Calculated properties

According to r2SCAN, the (110) surface of Rb2AcOsO6 in Fm-3m (12.3 Å film) has a surface energy γ of 0.84 J m⁻².
According to PBEsol, the (11-20) surface plane of Sr2AsI in R-3m, rhombohedral (4.6 Å slab) has a surface energy γ of 0.57 J m⁻².
According to MACE-MPA-0 (machine-learned potential), the (100) surface of MoIr2 in Pnma (7.1 Å film) has a surface energy γ of 2.82 J m⁻².
According to BEEF-vdW, the (110) surface plane of CoRhMnTi in F-43m, cubic (6.3 Å slab) (remark: doubtful: it includes the strain energy of another functional's geometry) has a surface energy γ of 2.02 J m⁻².
According to r2SCAN, the (100) surface plane of Fe3Mn in I4/mmm, tetragonal (3.4 Å slab) (remark: doubtful: it includes the strain energy of another functional's geometry) has a surface energy γ of 1.28 J m⁻².
According to MS0, the (100) surface plane of SnAgNi2 in Ama2, orthorhombic (8.8 Å slab) (remark: doubtful: it includes the strain energy of another functional's geometry) has a surface energy γ of 1.05 J m⁻².
According to r2SCAN, the (10-10) surface plane of Al3As2Sb in P6_3mc, hexagonal (7.1 Å slab) has a surface energy γ of 0.62 J m⁻².
According to PBEsol, the (110) surface plane of In4ZnCa in Cmcm, orthorhombic (4.3 Å slab) has a surface energy γ of 0.68 J m⁻².